Calculated properties

Crystal, Symmetry, Case, Theory, Remark, Result
am-InGaZnO₄, -, "H atom (neighbours Ga at 1.64 Å (which has 3 O), Zn at 1.86 Å (2 O); nearest O at 2.53 and 2.73 Å) at an O vacancy holding one H (charge -1; as H on metal; the missing O was bonded to 1 In, 2 Ga and 1 Zn; nearest metals Zn at 1.8 Å, Ga at 2.2 Å, Ga at 2.4 Å, In at 2.5 Å and Ga at 2.9 Å)", r²SCAN, "such values missed their lab check, which had only other elements; a learned potential made the glass; it may ionize in a larger cell; metals trap two of the electrons, and in HSE06 such forms are almost never as stable as charge +1; includes a lasting rearrangement of the glass", ²H quadrupole coupling constant C_Q 0.051 MHz; electric-field-gradient (EFG) asymmetry η 0.34
the reaction AlH3(N(CH3)3)* → AlH2(N(CH3)3)* + H* on Al/Ni-terminated NiAl(110) precovered with 2.4 acac per nm², -, "1.64 nm² cell, acac: acetylacetonate", harmonic transition-state theory on r2SCAN+rVV10//rev-vdW-DF2, "the same calculation in rev-vdW-DF2 missed its lab check on clean surfaces' barriers; may be too fast, as any rise to the separated fragments isn't counted", log10(kf/s⁻¹) at 200 °C 11.2; log10(kf/s⁻¹) at 300 °C 11.6; log10(kf/s⁻¹) at 400 °C 11.9; decadic logarithm of the reactive sticking coefficient at 300 °C in the absence of blocking by the layer 0.0
gas-phase dissociation [(ZnCl2)2]⁺ → ZnCl2⁺ + ZnCl2, -, -, ωB97M-V//ωB97X-D3(BJ), not checked against measurements, E_diss at 0 K 1.51 eV
amorphous SiO2 with 4.1 OH per nm², -, "reaction O-H* + MoOF4 → O-MoOF3* + HF at a full inhibitor layer of (dimethylamino)trimethylsilane (bound by SiMe3(NMe2) + H* → SiC3H9* + C2H7N; 2.8 per nm²), 1.45 nm² cell, gas at 10 Pa", transition-state theory on ωB97M-V//r2SCAN+rVV10, not checked against measurements; an unconfirmed saddle; one patch of a glass that a learned potential made; the slab has a lower form; with estimated vibrations, "log10 of the first-order rate constant for reaction of the adsorbed species, in s⁻¹, at 400 °C 0.7"
bare Ru(0001) slab, -, "reaction RuO4 → RuO4* (between the inhibitors) at a full inhibitor layer of butanethiol (bound by BuSH → C4H9S* + ½ H2; 5.7 per nm²), supercell area 1.57 nm², p_gas = 10 Pa", transition-state theory on r2SCAN+rVV10, "not checked against measurements; each molecule is taken to wait as the bound ion; from a constrained structure, not a true saddle; the adsorbed precursor is ionized, so this holds only at about one per cell; the inhibitors move aside, over an unknown barrier; the top may be a constrained point on the way into the layer; with estimated vibrations", "base-10 logarithm of the Arrhenius A factor for reaction from the adsorbed precursor state in s⁻¹ at 250 °C 12.1; log10 of the first-order rate constant for reaction of the adsorbed species, in s⁻¹, at 250 °C -1.8"
gas-phase reaction PtMe2(tmeda) → PtMe(tmeda) + Me, -, tmeda: tetramethylethylenediamine, a collision-limit estimate on CCSD(T)//PBE0-D3(BJ), not checked against measurements, "upper-bound log10 k(p→∞) at 200 °C, with k in s⁻¹ -15.6; upper-bound log10 k(p→∞) at 300 °C, with k in s⁻¹ -9.5; upper-bound log10 k(p→∞) at 400 °C, with k in s⁻¹ -5.2"
a-Al₂O₃ slab with 7.2 surface OH per nm², -, "Mo(CO)6 adsorbed on a full inhibitor layer of 1,2,4-triazole (bound by triazole + OH* → C2H2N3* + H2O; 2.7 per nm²), surface cell area 1.11 nm²", transition-state theory on ωB97M-V//r2SCAN+rVV10, not checked against measurements; one patch of a glass that a learned potential made; the slab has a lower form; with estimated vibrations, "Arrhenius activation energy of molecular desorption at 250 °C 0.76 eV; 150 °C rate constant for desorption as the intact molecule, as log10(k/s⁻¹) 7.3; 250 °C rate constant for desorption as the intact molecule, as log10(k/s⁻¹) 9.1; 350 °C rate constant for desorption as the intact molecule, as log10(k/s⁻¹) 10.3"
"amorphous multicomponent oxide with In, Ga and Zn cations in a mole ratio of 5:1:3", -, "O atom (bonded to 2 In and 2 Zn; 3.63 Å from the defect) at an O vacancy (charge +2; the missing O was bonded to 3 In and 1 Zn; nearest metals In at 2.3 Å, In at 2.3 Å, Zn at 2.6 Å, In at 2.6 Å and In at 3.7 Å)", LAK on r2SCAN geometries, such values missed their lab check; a learned potential made the glass, electric quadrupole coupling constant C_Q of the O-17 nucleus 2.68 MHz
intermediate in the aqueous oxidation of the Si-H bond of Si(SiH3)2F-H (a cluster model of silicon) by HO2⁻, -, "3 further explicit waters, etchant at 1 mol/L, multistep oxidation; at this point: adduct", B3LYP-D4/C-PCM, -, silicon–hydrogen separation along the bond to the leaving group 1.495 Å; Si–O bond distance (new bond) 1.848 Å; entering group–reaction centre–leaving group bond angle 84 °
gaseous NiCl2(NMe3)⁺, -, "quartet, in loosely held pieces, cation of: dichloro(trimethylamine)nickel", ωB97M-V//ωB97X-D3(BJ), "the doublet is spin-contaminated, so the true gap may differ much", electronic energy difference E(doublet) − E(quartet) 0.64 eV
the reaction Ta(N(CH3)2)2* → Ta(CH3NCH2)(N(CH3)2)* + H* on Si-terminated TaSi2(10-12), -, -, optB88-vdW//rev-vdW-DF2, this method puts whole depositions too far uphill, ΔE_rxn (species adsorbed separately) 0.10 eV
H at the coincidence interface of Ir(111) with Ti-terminated TiN(111), -, "one solute atom per 1.02 nm², matched at 16:13 surface cells, rotated by 13.9°, TiN strained by 0.8% and 0.8%", RPBE, "the same calculation in r2SCAN missed its lab check; an idealized interface, with no sites tried inside the TiN; the conductor would break within itself first", "Rice-Wang change in work of separation per solute atom, solute on the Ir fracture surface (negative if embrittling) -0.77 eV"
the Si adatom on Si-terminated I4/mmm Pt2Si(001), -, "ideal cut, lowest-energy termination", r²SCAN, not checked against measurements; this ideal face wouldn't be stable in equilibrium, Vineyard prefactor 2.0 THz; magnitude of the imaginary frequency at the saddle point 3.1 THz
a Ga dangling bond (backed by three As) with added H near the interface of HfO2 on GaAs(110), -, "0.9 Å into the GaAs from interface 1, the upper (110) face of GaAs against HfO2", r²SCAN, one site in one model; a lower structure may be missing; not checked against measurements, binding energy (positive if bound) relative to interstitial H 6.4 Å into the GaAs (Fermi level at the VBM of GaAs) 1.10 eV; binding energy (positive if bound) relative to interstitial H 6.4 Å into the GaAs (Fermi level at mid-gap of GaAs) 1.95 eV; binding energy (positive if bound) relative to interstitial H 6.4 Å into the GaAs (Fermi level at the CBM of GaAs) 2.03 eV
"bare Ru(0001) versus hydroxylated monoclinic ZrO2(-111), with 4.5 bridging OH per nm²", -, "initial uptake of tricarbonyl(trimethylenemethane)ruthenium after the inhibitor acetic acid (100 Pa; a layer with a one-molecule gap in each cell wherever it stays), precursor at 10 Pa", transition-state theory on r2SCAN+rVV10 (no better than guessing on published processes), "this method missed its lab check on sticking probabilities; first steps on ideal surfaces, not a film's selectivity; this approach missed its lab check on selectivity; uptake on Ru(0001) is rough; uptake on ZrO2 may be too low", log10 of the Ru(0001)/ZrO₂ uptake rate ratio at 150 °C -5.2; log10 of the Ru(0001)/ZrO₂ uptake rate ratio at 250 °C -4.5; log10 of the Ru(0001)/ZrO₂ uptake rate ratio at 350 °C -4.0
W, Im3̄m, "isolated [111] wire in vacuum, 0.47 nm in diameter,, 3 atoms per unit cell, T = 300 K, transport along the wire axis", PBEsol + non-self-consistent spin-orbit coupling on rescaled r2SCAN geometries, not checked against measurements; functionals differ widely on its moments, conductance in the ballistic limit 6.74 G₀; area-normalized ballistic conductance 3.02 ×10¹⁵ S/m²; specific ballistic conductance (G/A) divided by its bulk value 3.48; electrical conductivity normalized to the bulk value for the same constant relaxation time 2.24
Cu(111) (clean surface), -, "C atom (in C6H15InN; bonded to 3 H and In) of reacted (3-dimethylaminopropyl)dimethylindium (split into C6H15InN (on Cu) and CH3 (on Cu)), areal coverage of 1.14 per square nanometer", r2SCAN ΔSCF on r2SCAN+rVV10 geometries, "its lab check passed, but had no case like this; other products may be lower", "EB(C 1s) (EF = 0, calibrated to one experimental line) 283.37 eV"
HF on clean NiO(100), -, "coverage 0.73 × 10¹⁴ cm⁻², molecular state", r2SCAN+rVV10, "no Hubbard U; at best metastable, as a reacted form is lower in r2SCAN+rVV10", "shortest F_ads–Ni_surf bond distance 2.12 Å; shortest F-H···O hydrogen bond length, from adsorbate H to acceptor O 1.30 Å; largest adsorption-induced change in F-H bond length 0.159 Å"
B1 MgO, -, "vacant oxygen site (Va_O), lowest-energy configuration for each charge state", HSE, the supercell may bias an open shell's anisotropy; not checked against measurements, "one third of the trace of the isotropic elastic dipole tensor, Tr(P)/3, in the +1 charge state with the Fermi energy at the valence-band edge (positive if the defect expands the lattice) 2.7 eV"
the gas-phase reaction W(CO)5(CNMe) → W(CO)4(CNMe) + CO, -, CNMe: methyl isocyanide, ωB97M(2)//PBE0-D3(BJ), this method missed its lab check, bond dissociation enthalpy (BDE) at 298 K 193.2 kJ/mol
"hydroxylated monoclinic HfO2(-111), with 2.3 terminal OH, 2.3 bridging OH and 2.3 H2O per nm²", -, "etch step HCl(g) → Cl (on 1 Hf) + H (on 1 O) (HCl splitting its H-Cl bond, starting over Hf and O), 1.31 nm² cell", HSE06-D3(BJ)//r2SCAN+rVV10, not checked against measurements, product energy with respect to the separated reactants -1.61 eV; reaction energy of the same dissociation from separated reactants to the lowest-energy product found (bonding may differ from the equation) -1.77 eV
a Ga vacancy near the interface of Al2O3 on GaN(0001), -, "6.1 Å into the GaN from interface 1, the Ga face, (0001), of GaN against Al2O3, at a site bonded to 4 N", HSE, one site in one model; this method missed its lab check, "vertical charge transition level above the GaN VBM (charge 0 → -1) 2.04 eV; lattice relaxation energy following the vertical 0 → -1 transition 0.62 eV; vertical charge transition level above the GaN VBM (charge -1 → 0) 0.91 eV; lattice relaxation energy following the vertical -1 → 0 transition 0.50 eV; mass-weighted atomic displacement on charge capture or emission, ΔQ (0/-1) 1.9 amu^½ Å"
"Sb_Si in CoSi(100) (Co/Si-terminated, site depth 0.6 Å)", -, structural relaxation displaces antimony from the site, RPBE on rescaled rev-vdW-DF2 geometries, the same calculation in rev-vdW-DF2 missed its lab check on pure metals, "impurity segregation energy, E(this site) − E(same site type 4.4 Å deep) -1.97 eV"
the gas-phase reaction TaI5 + H2 → TaHI4 + HI, -, -, transition-state theory on ωB97M-V//PBE0-D3(BJ), not checked against measurements, log10 of the reaction frequency per molecule (s⁻¹) in 100 Pa of co-reactant at 200 °C -5.9; log10 of the reaction frequency per molecule (s⁻¹) in 100 Pa of co-reactant at 300 °C -4.3; log10 of the reaction frequency per molecule (s⁻¹) in 100 Pa of co-reactant at 400 °C -3.1